When SiH2I2(ads) → SiHI2(ads) + H(ads) on MoSi2(112) (tetragonal, Si termination, Cl precoverage 8.1 nm⁻²) (1.24 nm² cell) is calculated with harmonic transition-state theory on rev-vdW-DF2 (remark: this method missed its lab check on clean surfaces' barriers; the surface itself rearranges; the layer has a lower arrangement that the search missed; the layer rearranges into a higher form than its reference, and a lower one may exist; may include a further rebuilding of the surface), the log10 of the forward rate constant in s⁻¹ (200 °C) is -10.2, the log10 of the forward rate constant in s⁻¹ (300 °C) is -6.3 and the log10 of the forward rate constant in s⁻¹ (400 °C) is -3.6.
When gaseous ScCp2H (name: bis(cyclopentadienyl)hydridoscandium) is calculated with ωB97M-V//ωB97X-D3(BJ) (remark: not checked against measurements), the vertical ionization energy is 8.59 eV, the adiabatic ionization energy (the cation is rearranged) is 7.00 eV, the adiabatic electron affinity is 0.30 eV and the anion vertical detachment energy is 0.34 eV.
When a Sc-site vacancy (V(Sc)) in cubic Sc2O3 (on the Sc site with 6 O neighbours at a mean 2.12 Å, net spin 1 μB at charge 0 and 0 μB at charge -1) is calculated with HSE06 (remark: one charge is never the lowest (negative U); such energies were too low in their lab check), the vertical emission energy if radiative (electron capture at charge 0) is 2.11 eV, the vertical photoionization energy (electron release from charge -1) is 5.17 eV, the vertical emission energy if radiative (hole capture at charge -1) is 0.54 eV and the vertical photoionization energy (hole release from charge 0) is 3.60 eV.
We ran r2SCAN on a Ga atom (bonded to 4 O at 1.82 to 1.93 Å) in amorphous In-Ga-Zn-O (In:Ga:Zn = 1:3:6) (defect-free, quenched sample 7) (remark: such values missed their lab check; a learned potential made the glass) and found that its quadrupole coupling C_Q of ⁷¹Ga is 20.3 MHz and its field-gradient asymmetry η is 0.55.